Simulation summary

Calculations on Mo$_7$Ru (Im$\bar{3}$m, #229) (at the lattice parameters of V$_7$Ru) with HSE06 yield a density of states within about 0.2 eV of the Fermi level of 0.708 states/eV per atom, a shear modulus (Hill average) of 202.2 GPa, a Young's modulus (Hill average) of 538.7 GPa, an elastic constant C11 of 797.8 GPa, an elastic constant C12 of 404.4 GPa and an elastic constant C44 of 205.9 GPa.
Calculations on Ti$_2$InN MAX phase (ε$_{biax}$ = +3% in the (0001) plane) with PBEsol yield a density of states within about 0.2 eV of the Fermi level of 0.550 states/eV per atom, an energy relative to the unstrained cell of 14.41 meV/atom and a mean in-plane stress, positive in tension of 6.250 GPa.
Calculations on LaCuAl (P$\bar{6}$m2, #187) with LDA yield a density of states within about 0.2 eV of the Fermi level of 1.121 states/eV per atom and a mean Fermi velocity of 2.697 10⁵ m/s.
With PBEsol, we obtain for Ta$_2$Nb$_2$SiC$_2$ (R3m, #160) (ε$_{biax}$ = +1.2% in the (0001) plane) a density of states within about 0.2 eV of the Fermi level of 0.567 states/eV per atom and a mean in-plane stress, positive in tension of 3.494 GPa.